r2SCAN+rVV10 predicts that Ru(0001) + 15.9 O/nm² (adsorbed on the bare surface) (in-plane supercell area: 0.76 nm2) (remark: from a provisional projection) has a baseline mean ICOHP per surviving Ru–Ru back bond, prior to modification, surface Ru that goes on to bond 3 added O of -1.57 eV and a post-modification mean ICOHP of surviving Ru-Ru back bonds at surface Ru bonded to 3 added O of -1.19 eV.

r2SCAN+rVV10 predicts that O-covered RuAl(110) at a coverage of 8.0 O atoms/nm², starting from the clean surface (in-plane supercell area: 1.00 nm2) (remark: a rebuilt layer, which a real surface needn't reach; from a provisional projection; r2SCAN+rVV10's magnetism here may be an artefact) has an ICOHP before modification, averaged over the intact back bonds between Ru and lifted surface Al bound to 3 added O of -2.08 eV and a mean ICOHP after surface treatment for the intact aluminum–ruthenium back bonds of a lifted surface Al attached to 3 added O of -1.43 eV.